Simulation summary

At the PBEsol on HSE06 geometries level, Nb on Hf's site next to Zr on Hf's site in monoclinic HfO2 [P21/c] (charge -1, spin 1, about C1 symmetry, nucleus: Nb with 7 O at 2.11 to 2.28 Å, part of the defect and with the most spin) (remark: transition-metal guests' couplings missed their lab check; the orbital term is left out, and may be large) shows an axial ⁹³Nb hyperfine coupling b (A∥ = a + 2b) of 25.5 MHz.